Computed values

Na6CS (Pmmm), at 4.5 GPa by PBEsol => longest distance from Na to its first shell of neighbours 2.964 Å, change in volume -14.75 %
Na4AgCl5 (Immm), -0.5% uniaxial strain along [010] by PBE => longest distance from Na to its first shell of neighbours 2.855 Å, mean transverse strain 0.122 %